{"compound": "YSc4N5", "space_group": "I4/mmm, No. 139", "method": "r2SCAN", "lattice parameter a [Å]": 3.254, "cell length c [Å]": 22.88}
{"compound": "(11-20)-oriented hexagonal tungsten carbide surface", "space_group": "P-6m2, No. 187", "system": "slab thickness = 8.8 Å", "method": "PBE", "calculated E_gap [eV]": 0.00, "experiment": "bulk WC (P-6m2): band gap 0 eV (a metal, no gap)"}